Simulation summary

Within HSE12s, Cd2Cs2LaS6Sc (space group Amm2) (2/2 superlattice) is found to have an onset energy of strong light absorption (abs. coeff. 10/μm) of 3.985 eV, an optical reflectance for 589 nm light of 14.55 %, a RI at 589 nm of 2.233, an extinction coefficient at 589 nm of 0.000, a RI at 193 nm of 2.090 and an extinction coefficient at 193 nm of 1.298.